Computed values

formula & space group & system & theory & remark & result & experimental value \\
\hline
ZrTi2N3 & No. 164 & - & r2SCAN & without LO-TO splitting & highest-frequency Γ mode without LO–TO splitting 582 1/cm & - \\
magnesium stannide (Mg2Sn) & No. 225 & using the Mg2Pb cell parameters & PBE & - & calculated band-gap energy 0.00 eV & unstrained Mg2Sn (Fm-3m): band gap = 0.2 eV \\
Ga5AlAs5P & No. 156 & - & PBE & - & conduction-band effective mass 0.04 mₑ & - \\
trigonal GST-147 & - & +1% (0001) biaxial strain & rev-vdW-DF2 & - & a 4.353 Å; unit-cell edge length c 23.34 Å; crystallographic density Dx 6.299 g cm⁻³; average nearest-neighbor distance 3.045 Å; shortest center-to-vertex distance in the Sb coordination polyhedron 3.035 Å; maximum distance from Sb to its first-shell neighbors 3.204 Å & unstrained GeSb4Te7 (hexagonal, P-3m1): a = 4.21, c = 23.65 Å; unstrained GeSb4Te7 (trigonal, P-3m1): density = 6.503 g/cm³ (calculated from lattice parameters) \\
Hf2Nb3N5 & No. 166 & at p = 20 GPa & PBEsol & - & near-Fermi-level density of states (DOS, window half-width ≈ 0.2 eV) 0.364 states/eV per atom & - \\
ErNi3P2 & No. 191 & - & PBE & - & formation enthalpy -0.75 eV/atom & - \\
Sr2RuSnO6 & No. 123 & at p = 5 GPa & HSE06 & - & net spin moment 0.20 μB per atom & - \\
Mg2CdZn2O5 & No. 44 & - & r2SCAN & - & formation enthalpy -2.00 eV/atom & - \\
anhydrite (CaSO4) & Cmcm & - & PBEsol & - & maximum distance from Ca to its first-shell neighbors 2.535 Å & - \\
Mg6O5S & P2/m & -2.25% uniaxial strain along [010], other dimensions held & MACE-MPA-0 (machine-learned potential) & - & E_strain 4.383 meV per atom; uniaxial stress σ (positive in tension) -5.898 GPa & - \\
tetragonal zirconia & - & - & rSCAN & - & calculated band-gap energy 4.57 eV & band gap = 5.8 eV (tetragonal) \\
Cs5RbBr6 & P2/m & -0.8% uniaxial strain along [100] & PW91 & - & E_strain 0.166 meV per atom; uniaxial stress σ (positive in tension) -0.169 GPa & - \\